Calculated properties

CdZnGe<sub>4</sub>O<sub>10</sub> in No. 38, -2.4% (001) biaxial strain | PBEsol | mean in-plane stress σ<sub>∥</sub> (positive = tensile) -4.414 GPa
Nb2CN in P3m1, +3% biaxial strain in the (0001) plane, other dimensions held | PET-OMAD-S (machine-learned potential) (remark: doubtful: it relaxed to a cell whose proportions differ from the given one's by over 8%) | mean in-plane stress σ<sub>∥</sub> (positive = tensile) 11.65 GPa
IrCu2 in I4/mmm, -1.5% biaxial strain in the (110) plane, other dimensions held | PBEsol (remark: doubtful) | mean in-plane stress σ<sub>∥</sub> (positive = tensile) -8.008 GPa
t-hafnium dioxide, +1.5% (001) biaxial strain | PBEsol | mean in-plane stress σ<sub>∥</sub> (positive = tensile) 8.807 GPa